Crystal & Space group & Functional & E$_f$ [eV/atom] \\
\hline
Sn$_3$Sb$_2$Te$_6$ & R$\bar{3}$m & r²SCAN+rVV10 & -0.22 \\